{"compound": "YGa₂(11-20)/Ge₂As₂Te₅(0001)", "method": "r2SCAN+rVV10", "minimum distance across the interface d_min [Å]": 2.65, "dipole-induced potential shift at the interface [eV]": 0.197}